The (010) surface of WP2 in Cmc21 (22.2 Å film) was studied in revPBE, where its N(E) within ~0.2 eV of E_F equals 0.272 states/eV per atom.
Within LDA, the MnSiSb2 (11-20) surface in P3m1 (4.0 Å thick) is found to have an ionization energy of 4.81 eV.
A (110)-cut slab of NiPtCoMn (ca. 8 Å thick, in the ordered crystal's own setting, outermost Mn sites occupied by W) was studied in PBE, where its net spin moment equals 0.79 μ_B/atom.
ordered Ge0.875Sn0.125 in P3m1 (with +3% equibiaxial strain applied parallel to (0001)) was studied in PBE, where its lattice parameter a equals 4.279 Å and its cell parameter along the c axis equals 13.47 Å.
Within PBE, WC-type niobium nitride in P-6m2 (remark: doubtful: it includes the strain energy of another functional's geometry) is found to have a ΔE_f of -1.12 eV atom⁻¹. In the lab, NbN (phase not stated) shows a formation enthalpy of -235.1 kJ/mol (298 K).
Within r2SCAN+rVV10, GaInAlPSb2 in C222_1 (remark: doubtful: it includes the strain energy of another functional's geometry) is found to have a ΔE_f of -0.28 eV atom⁻¹.
In4GaAlN6 in Cm was studied in MACE-MPA-0 (machine-learned potential), where its bulk modulus B_0 equals 128 GPa.
Within vdW-DF, zinc-site nickel (NiZn) (site 1 of 2) in ordered Mg0.25Zn0.75O in I-42m (site fraction 1/12) (remark: doubtful: it includes the strain energy of another functional's geometry) is found to have a substitution energy E_sub of 2.46 eV.
Within HSEsol, the (11-20) face of akimotoite (magnesium metasilicate) in R-3 (9.4 Å thick) is found to have an ionization energy of 7.88 eV.
Al4GeO8 in C2/m was studied in SevenNet-l3i5 (machine-learned potential) (remark: without LO-TO splitting), where its maximum zone-center phonon frequency (no LO-TO splitting) equals 859 cm⁻¹.
Within GW (G0W0@PBE), ordered W0.25Mo0.75S1.5Te0.5 in Pm is found to have a calculated band-gap energy of 0.67 eV.
Within LDA (VWN), a (001)-cut slab of Al2Cu3 (parent-cubic {210} orientation, thickness of about 8 Å, with replacement of the outermost aluminum by tin) is found to have a N(E) within ~0.2 eV of E_F of 0.303 states/eV per atom.
the magnesium germanium arsenide (1 1 0) surface in I-42d (6.3 Å thick) was studied in LDA, where its electron affinity χ equals 4.76 eV.
Within LDA, the (11-20) surface of CrZnTe2 in R-3m (3.9 Å film) (remark: not the ground state) is found to have a N(E) within ~0.2 eV of E_F of 0.418 states/eV per atom, a spin polarization around the Fermi energy of 99.39 % and a maximum local spin moment of 3.634 μB.
A nanosheet of ordered SnS0.5Se1.5 in P-3m1 (2-layer) was studied in RPBE+D3, where its electron affinity χ equals 5.17 eV.
Cu4In3Sn in Pmm2 was studied in r2SCAN, where its N(E) within ~0.4 eV of E_F equals 0.315 states/eV per atom.
ordered In0.5Ga0.5S0.5Se0.5 in P3m1 was studied in PBE+D3(BJ), where its m_e* equals 0.13 m_0.
Within PET-OMAD-S (machine-learned potential), the CuAg (11-20) surface in R-3m (9.6 Å thick) is found to have a surface formation energy of 1.35 J/m^2.
Within rigid-ion Morse (force field), ordered Mg0.75Zn0.25GeO3 in C2 is found to have a bulk modulus B_0 of 61 GPa.
Within PBE, a neutral vacant carbon site (VC) in ZrHf2CN2 in Imm2 (pure-element reservoirs, 30-atom supercell) is found to have a formation energy E_f of 1.91 eV.
Within HSE06@PBE, the (100) surface of ZrO2 in Pca21 (10.4 Å film) is found to have an ionization energy of 8.55 eV.
the alpha-cristobalite silica (1 0 0) surface in P4_32_12 (7.6 Å thick) was studied in PBE+D3, where its ionization energy equals 7.99 eV. In the lab, SiO2 (amorphous) shows an ionisation energy of 9.4 eV.
Within LDA, the ordered Sn0.5Si0.5O2 (1 0 0) surface in P-42_1m (4.5 Å thick) is found to have an ionization energy of 8.17 eV.
A neutral vacant cesium site (VCs) in SnCs2BrI5 in I4mm (pure-element reservoirs, 36-atom supercell) was studied in r2SCAN+rVV10 (remark: doubtful: it includes the strain energy of another functional's geometry), where its formation energy E_f equals 4.98 eV.